Calculated properties

ωB97M-V//r2SCAN+rVV10 run on Si(100)-(2×1), with one H on each dimer atom, reaction Si-H* + HfBr4 → Si-HfBr3* + HBr (ligand exchange on a hydrogen-ended surface), 1.18 nm² cell (remark: not checked against measurements) finished: adsorption energy before reaction (negative if bound) = -0.60 eV, reaction energy (from the separated reactants to the separated products) = 1.33 eV, reaction energy (from the separated reactants to the adsorbed products, before desorption) = 0.97 eV, desorption energy of the gaseous product = 0.37 eV
ωB97M-V//r2SCAN+rVV10 run on hydroxylated (101) surface of α-cristobalite SiO2, 4.9 OH nm⁻², all single silanols, reaction O-SiMe3* + H2O2 → O-SiMe2(OMe)* + H2O (oxidant's insertion; following O-H* + SiMe3(NMe2) → O-SiMe3* + HNMe2; the grafted Si is bonded to one O of the surface), 1.63 nm² surface cell (remark: not checked against measurements) finished: adsorption energy before reaction (negative if bound) = -0.67 eV, reaction energy (from the separated reactants to the separated products) = -3.65 eV, reaction energy (from the separated reactants to the separated products, at the best site found) = -3.85 eV, reaction energy (from the separated reactants to the adsorbed products, before desorption) = -4.31 eV, desorption energy of the gaseous product = 0.66 eV